Simulation summary

When IrSn3Pb intermetallic [No. 39] is calculated with r2SCAN, the density is 10.36 g/cm³, the mean distance to the nearest neighbour is 2.783 Å, the lattice constant a is 5.797 Å, the lattice constant b is 9.216 Å, the lattice constant c is 9.062 Å and the mean distance from Sn to its 2 nearest neighbours is 2.762 Å.

We ran PBEsol on Tl2MnBrCl5 [No. 107] and found that its density is 5.330 g/cm³, its mean distance to the nearest neighbour is 2.525 Å, its lattice constant a is 6.801 Å, its lattice constant c is 9.711 Å, its mean distance from Br to its nearest neighbour is 2.422 Å and its mean distance from Cl to its nearest neighbour is 2.250 Å.

We ran r2SCAN+rVV10 on ordered SiSe0.25S0.75 [No. 5] and found that its density is 2.433 g/cm³, its mean distance to the nearest neighbour is 2.179 Å, its lattice constant a is 7.150 Å, its lattice constant b is 12.03 Å, its lattice constant c is 4.615 Å and its β of the conventional cell is 98.59 °.

When In6P4SbAs [No. 21] is calculated with r2SCAN, the density is 5.055 g/cm³, the mean distance to the nearest neighbour is 2.597 Å, the lattice constant a is 6.049 Å, the lattice constant b is 18.13 Å, the lattice constant c is 6.048 Å and the mean distance from As to its 4 nearest neighbours is 2.635 Å.

When Zr4V8W4C7N [No. 42] is calculated with r2SCAN, the density is 9.037 g/cm³, the mean distance to the nearest neighbour is 2.060 Å, the lattice constant a is 8.947 Å, the lattice constant b is 9.046 Å, the lattice constant c is 14.58 Å and the mean distance from N to its 6 nearest neighbours is 2.240 Å.

When V5Sn [Cmmm] is calculated with r2SCAN, the density is 7.133 g/cm³, the mean distance to the nearest neighbour is 2.554 Å, the lattice constant a is 4.349 Å, the lattice constant b is 12.49 Å, the lattice constant c is 3.201 Å and the mean distance from V to its 8 nearest neighbours is 2.649 Å.

We ran PBEsol on FeRuCo8Cu6 intermetallic [No. 69] and found that its density is 9.488 g/cm³, its mean distance to the nearest neighbour is 2.466 Å, its lattice constant a is 7.010 Å, its lattice constant b is 7.213 Å, its lattice constant c is 13.98 Å and its mean distance from Ru to its 12 nearest neighbours is 2.516 Å.

We ran r2SCAN on La4Al3FeC4N4 [I-42m] and found that its density is 6.264 g/cm³, its mean distance to the nearest neighbour is 1.925 Å, its lattice constant a is 5.173 Å, its lattice constant c is 15.78 Å, its mean distance from Fe to its 4 nearest neighbours is 2.303 Å and its mean distance from Al to its 4 nearest neighbours is 2.193 Å.

We ran r2SCAN on La4Al3InO4 [I4mm] and found that its density is 4.933 g/cm³, its mean distance to the nearest neighbour is 2.564 Å, its lattice constant a is 5.677 Å, its lattice constant c is 17.03 Å, its mean distance from In to its 4 nearest neighbours is 3.057 Å and its mean distance from Al to its 4 nearest neighbours is 2.991 Å.

We ran r2SCAN on Cu4Zn2Sn2SeS3Te4 [No. 8] and found that its density is 5.548 g/cm³, its mean distance to the nearest neighbour is 2.416 Å, its lattice constant a is 11.61 Å, its lattice constant b is 8.285 Å, its lattice constant c is 8.138 Å and its β of the conventional cell is 90.03 °.

When wurtz-stannite Ag2CdSnS4 is calculated with HSE06, the density is 4.805 g/cm³, the mean distance to the nearest neighbour is 2.460 Å, the lattice constant a is 8.086 Å, the lattice constant b is 7.252 Å, the lattice constant c is 6.778 Å and the mean distance from Sn to its 4 nearest neighbours is 2.406 Å. Experiment gives Ag2CdSnS4 (orthorhombic) a density of 4.9521 g/cm³ (X-ray density).

We ran HSE06 on indium aluminum platinum oxide (In6Al2PtO8) [No. 225] and found that its density is 7.213 g/cm³, its mean distance to the nearest neighbour is 2.018 Å, its lattice constant a is 9.938 Å and its mean distance from Al to its 4 nearest neighbours is 1.818 Å.

When Cs2Rb2Na8As3P [No. 42] is calculated with HSE06, the density is 2.799 g/cm³, the mean distance to the nearest neighbour is 3.162 Å, the lattice constant a is 10.12 Å, the lattice constant b is 13.89 Å, the lattice constant c is 14.79 Å and the mean distance from As to its 6 nearest neighbours is 3.020 Å.

We ran r2SCAN on silver palladium indium antimonide (Ag4Pd2InSb) [No. 71] and found that its density is 10.12 g/cm³, its mean distance to the nearest neighbour is 2.811 Å, its lattice constant a is 4.858 Å, its lattice constant b is 4.875 Å, its lattice constant c is 12.21 Å and its mean distance from Ag to its 10 nearest neighbours is 2.913 Å.

When Ti2Co8CuNi intermetallic [No. 115] is calculated with PBEsol, the density is 8.345 g/cm³, the mean distance to the nearest neighbour is 2.413 Å, the mean distance from Cu to its 16 nearest neighbours is 2.733 Å and the mean distance from Ni to its 16 nearest neighbours is 2.713 Å.

When Sc3Au3ZnSn2 intermetallic [No. 38] is calculated with r2SCAN, the density is 9.519 g/cm³, the mean distance to the nearest neighbour is 2.746 Å, the mean distance from Sn to its 12 nearest neighbours is 3.124 Å and the mean distance from Zn to its 12 nearest neighbours is 3.007 Å.